Computed values

Compound  Space group  System  Theory  Remark  Result  measured
rock salt LaSb  -  -  PBEsol  -  computed energy gap 0.0 eV  band gap = 0 eV (NaCl type, a metal, no gap)
hcp Cd  P63/mmc  +1.5% biaxial strain in the (10-10) plane  RPBE+D3  doubtful  electronic DOS in a window of about ±0.2 eV centered on the Fermi energy 0.315 states/eV per atom; ΔE vs. the undeformed cell 1.696 meV/atom  -